{"formula": "Ni2Si", "sg": "Pnma", "case": "dissolved In, rich limits set by the pure elements or spontaneous vacancies, ignoring other compounds", "xc": "PBEsol on r2SCAN geometries", "remark": "not checked against measurements", "equilibrium interstitial diffusion activation energy Q in the Ni-rich limit, measured from its lowest-energy site [eV]": 6.75, "equilibrium interstitial diffusion activation energy Q in the Si-rich limit, measured from its lowest-energy site [eV]": 4.88}